Simulation summary

compound; method; remark; result
amorphous Ge46S49Te5; r2SCAN+rVV10; a learned potential made the glass; "dens. 3.669 g/cm3; Young's modulus E 30.0 GPa; average coordination number 2.89; average bond length 2.354 Å; formation energy -0.172 eV atom⁻¹"
amorphous Ge30P10S40Se20; r2SCAN+rVV10; a learned potential made the glass; "dens. 3.316 g/cm3; Young's modulus E 23.9 GPa; average coordination number 2.68; average bond length 2.281 Å; formation energy -0.204 eV atom⁻¹"
amorphous Si94Zr6 oxynitride with 90% N; r2SCAN+rVV10; a learned potential made the glass; "dens. 3.248 g/cm3; Young's modulus E 243 GPa; average cation coordination 4.10; average bond length 1.768 Å; formation energy -1.27 eV atom⁻¹"
amorphous 56ZnO-24GeO2-20WO3 (mol%); r2SCAN+rVV10; a learned potential made the glass; "dens. 5.607 g/cm3; Young's modulus E 65.2 GPa; average cation coordination 4.49; average bond length 1.904 Å; formation energy -1.83 eV atom⁻¹"
amorphous In20As12Te68; r2SCAN+rVV10; a learned potential made the glass; "dens. 5.635 g/cm3; Young's modulus E 21.1 GPa; average coordination number 2.92; average bond length 2.812 Å; formation energy -0.104 eV atom⁻¹"
amorphous 61SiO2-39ZnO (mol%); r2SCAN+rVV10; a learned potential made the glass; "dens. 3.183 g/cm3; Young's modulus E 64.0 GPa; average cation coordination 4.02; average bond length 1.762 Å; formation energy -2.52 eV atom⁻¹"
amorphous Si0.62Ta0.38O1.095N0.73; a learned potential; -; "dens. 4.818 g/cm3; number of atoms per unit volume 71.95 atoms/nm³; mean coordination of the cations 4.424"
amorphous 36.2ZnO-29.4SnO2-13In2O3-21.5WO3 (mol%); r2SCAN+rVV10; a learned potential made the glass; "dens. 6.472 g/cm3; Young's modulus E 83.7 GPa; average cation coordination 5.21; average bond length 2.025 Å; formation energy -1.85 eV atom⁻¹"
amorphous 60Ta2O5-30Nb2O5-10Y2O3 (mol%); r2SCAN+rVV10; a learned potential made the glass; "dens. 6.283 g/cm3; Young's modulus E 76.2 GPa; average cation coordination 5.71; average bond length 2.001 Å; formation energy -3.04 eV atom⁻¹"
amorphous 38.5Ta2O5-46.2TiO2-15.4Bi2O3 (mol%); r2SCAN+rVV10; a learned potential made the glass; "dens. 7.154 g/cm3; Young's modulus E 92.5 GPa; average cation coordination 5.76; average bond length 2.047 Å; formation energy -2.85 eV atom⁻¹"
amorphous Si87B13 oxide; r2SCAN+rVV10; a learned potential made the glass; "dens. 2.155 g/cm3; Young's modulus E 61.1 GPa; average cation coordination 3.86; average bond length 1.595 Å; formation energy -2.92 eV atom⁻¹"